Calculated properties

BEEF-vdW run on Ga2CoMn (space group P4/mmm), neutral Ga-site vacancy (V_Ga), 32-atom supercell, referenced to the pure elements (remark: doubtful: it includes the strain energy of another functional's geometry) finished: E_f = 1.67 eV
PET-OMAD-S (machine-learned potential) run on Ag2Cu3Al2 (space group R3m), neutral Al vacancy (next to 6 Al and 6 Cu), 28-atom cell, from the pure elements finished: E_f = 1.45 eV
DFT-PBEsol run on In3Y10Te3 (space group P-62m), neutral Te-on-Y antisite (Te_Y) (next to 3 In, 2 Te and 10 Y), 32-atom supercell, referenced to the pure elements finished: E_f = 0.75 eV
SevenNet-l3i5 (machine-learned potential) run on Ga2InZr2 (space group P4/mbm), neutral interstitial Zr (Zr_i), 30-atom supercell, referenced to the pure elements finished: E_f = -0.61 eV